- vacant O site near the boundary between a nitrided SiO$_{2}$ film and the polar faces of the 4H polytype of SiC, 0.4 Å into the amorphous SiO2 from interface 1, the Si face, (0001), of 4H-SiC against nitrided SiO2, total charge 0, reaction: Si-Si + H2O → Si-OH + H-Si: r²SCAN+rVV10 + transition-state theory with a kT/h prefactor (remark: one path at one site in one model; may include a change elsewhere in the stack; an end point may not be fully relaxed; not checked against measurements) common logarithm of the forward rate coefficient in s⁻¹, with zero-point correction, at 125 °C 2.3, common logarithm of the forward rate coefficient in s⁻¹, with zero-point correction, at 400 °C 6.8, log10(k$_{reverse}$ [s⁻¹]) at 125 °C, incl. ZPE -10.9, log10(k$_{reverse}$ [s⁻¹]) at 400 °C, incl. ZPE -0.9
- SiO$_{2}$ on (001)-oriented Si (structure model 2), Si dangling bond (backed by three Si, a model of the Pb1 centre) near the interface, 1.1 Å into the Si from interface 2, total charge 0, reaction: Si-H → H in one of that atom's back bonds: HISS + transition-state theory with a kT/h prefactor (remark: one path at one site in one model; the bonds that change differ from those named; an end point may not be fully relaxed; more than one step, with one saddle converged; the same calculation in HSE06 missed its lab check) common logarithm of the forward rate coefficient in s⁻¹, with zero-point correction, at 125 °C -12.7, common logarithm of the forward rate coefficient in s⁻¹, with zero-point correction, at 400 °C -2.0, log10(k$_{reverse}$ [s⁻¹]) at 125 °C, incl. ZPE 6.6, log10(k$_{reverse}$ [s⁻¹]) at 400 °C, incl. ZPE 9.4
- O vacancy near the amorphous SiO$_{2}$/amorphous InGaZnO$_{4}$ interface, 6.3 Å into the amorphous InGaZnO4 from interface 2, total charge +2, reaction: H in the O vacancy + H on a nearby anion → the vacancy + H2: HSE06 + transition-state theory with a kT/h prefactor (remark: one path at one site in one model; the reactants have a lower arrangement; not checked against measurements) common logarithm of the forward rate coefficient in s⁻¹, with zero-point correction, at 125 °C 4.6, common logarithm of the forward rate coefficient in s⁻¹, with zero-point correction, at 400 °C 8.2
- normal Si–Si bond in the vicinity of the Si$_{0.75}$Ge$_{0.25}$(001)/SiO$_{2}$ interface (Si$_{0.75}$Ge$_{0.25}$ at the in-plane lattice constant of Si), 1.6 Å into the Si0.75Ge0.25 from interface 1, total charge 0, reaction: Si-Si + NH3 → Si-NH2 + H-Si: r²SCAN + transition-state theory with a kT/h prefactor (remark: one path at one site in one model; the start differs between HSE06 and r2SCAN; not checked against measurements) common logarithm of the forward rate coefficient in s⁻¹, with zero-point correction, at 125 °C -15.2, common logarithm of the forward rate coefficient in s⁻¹, with zero-point correction, at 400 °C -3.5
- Si dangling bond back-bonded to three Si atoms near the interface of a Si(001)/SiO$_{2}$/HfO$_{2}$ stack, 0.6 Å into the Si from interface 4, the lower (001) face of Si against SiO2, total charge 0, reaction: Si-H → H in one of that atom's back bonds: HSE06 + transition-state theory with a kT/h prefactor (remark: one path at one site in one model; this method missed its lab check) common logarithm of the forward rate coefficient in s⁻¹, with zero-point correction, at 125 °C -5.5, common logarithm of the forward rate coefficient in s⁻¹, with zero-point correction, at 400 °C 2.3, log10(k$_{reverse}$ [s⁻¹]) at 125 °C, incl. ZPE 10.6, log10(k$_{reverse}$ [s⁻¹]) at 400 °C, incl. ZPE 11.8